Computed values

P2 Sr1 Zn2 [P-3m1]; HSE06 with spin-orbit coupling where it matters, averaged at 300 K, over all directions; average hole effective mass (HSE06) 0.42 m_0
Ag2 Se1 Si1 Te2 [Cmc2$_1$]; HSE06 with spin-orbit coupling where it matters, averaged at 300 K, over all directions; average hole effective mass (HSE06) 0.81 m_0
Ba3OsN3 [P63/m], carriers: holes; HSE06 with spin-orbit coupling where it matters, averaged at 300 K, over all directions (remark: without spin-orbit coupling); average hole effective mass (HSE06) 1.46 m_0
stannite-type Cu$_2$HgSiTe$_4$; HSE06 with spin-orbit coupling where it matters, averaged at 300 K, over all directions; average hole effective mass (HSE06) 0.40 m_0
Ag1 Al3 As2 Te2 [Cmm2]; HSE06 with spin-orbit coupling where it matters, averaged at 300 K, over all directions; average hole effective mass (HSE06) 0.59 m_0
Cd1 Cu2 Se1 Sn1 Te3 [Cm]; HSE06 with spin-orbit coupling where it matters, averaged at 300 K, over all directions; average hole effective mass (HSE06) 0.48 m_0
chalcopyrite AgAlTe$_2$; HSE06 with spin-orbit coupling where it matters, averaged at 300 K, over all directions; average hole effective mass (HSE06) 0.54 m_0
luzonite Ga$_{0.75}$Al$_{0.25}$As; HSE06 with spin-orbit coupling where it matters, averaged at 300 K, over all directions; average hole effective mass (HSE06) 0.42 m_0